Sn3As3P in I213, (100) surface | r2SCAN+rVV10 | surface energy per unit area 0.59 J/m2
TbNiC2 in Amm2, #38, (111) surface, without spin polarization | r2SCAN | surface energy per unit area 1.51 J/m2
ZnGaAl2 in P4/mmm, #123, (221) surface | r2SCAN+rVV10 | surface energy per unit area 0.92 J/m2
antifluorite Li2Te in Fm-3m, #225, (111) surface | r2SCAN | surface energy per unit area 0.26 J/m2
LuCuZn2Te4 in R3m, #160, (0001) surface | r2SCAN+rVV10 (remark: may be polar) | surface energy per unit area 0.58 J/m2
FeCoSi2 in R3, #146, (21-31) surface | r2SCAN | surface energy per unit area 2.33 J/m2
CsLi3Mg3Bi2Se2 in I-4m2, #119, (001) surface | r2SCAN+rVV10 | surface energy per unit area 0.30 J/m2
hexagonal MgB2, (10-11) surface | r2SCAN | surface energy per unit area 1.89 J/m2
In2GeS in I-42d, #122, (102) surface | r2SCAN | surface energy per unit area 0.56 J/m2
La5Ni4C4 in I-4m2, (001) surface | r2SCAN | surface energy per unit area 0.49 J/m2
Pd2AgSi3Sb2P6 in I-42m, #121, (100) surface | PBEsol | surface energy per unit area 0.84 J/m2
Mg4SiAs in Cmmm, #65, (110) surface | r2SCAN (remark: perhaps lowered by a distortion) | surface energy per unit area 0.40 J/m2
Li4AgAuSb2 in P-4m2, #115, (101) surface | r2SCAN | surface energy per unit area 0.47 J/m2
ZrNb2W in Fm-3m, #225, (111) surface | PBEsol | surface energy per unit area 2.51 J/m2
K5InSe4 in Pbca, (111) surface | r2SCAN+rVV10 (remark: perhaps lowered by a distortion) | surface energy per unit area 0.21 J/m2
NbW3 in Fm-3m, #225, (211) surface | r2SCAN | surface energy per unit area 3.53 J/m2
HfNb14O33 in P-4m2, #115, (001) surface | r2SCAN | surface energy per unit area 0.96 J/m2
Hf3ZrB4N in Pmmm, #47, (110) surface | PBEsol | surface energy per unit area 2.68 J/m2
cubic BN, (331) surface | r2SCAN (remark: may be polar) | surface energy per unit area 4.00 J/m2
TiWRe2 in R-3m, #166, (12-38) surface | PBEsol | surface energy per unit area 3.68 J/m2
paracostibite CoSbS, (100) surface, without spin polarization | r2SCAN | surface energy per unit area 1.08 J/m2
Sc4Pt4Sb3Te in P-43m, #215, (111) surface | r2SCAN | surface energy per unit area 1.05 J/m2
Cs3LiHfO4 in P21/m, #11, (10-2) surface | r2SCAN | surface energy per unit area 0.25 J/m2
Mg2TiB6 in Pbam, (021) surface | r2SCAN | surface energy per unit area 2.22 J/m2